First-principles data

[LAK with a full core hole on r2SCAN geometries] non-crystalline InGaZnO4 formed by cooling at 270 kelvin per picosecond, O atom (neighbours Ga at 1.84 Å (which has 4 O), Zn at 2.00 Å (4 O), In at 2.11 Å (5 O)), defect-free, quenched sample 1, 1 eV broadening, energy scale calibrated to ZnO's measured peak (remark: not checked against measurements; a learned potential made the glass): cross section at the 1st of 3 maxima in the O K-edge NEXAFS spectrum = 0.93 Mb, O K-edge absorption cross section at the 2nd of 3 peaks = 0.83 Mb, σ_abs at the 3rd of 3 O K-edge peaks = 0.49 Mb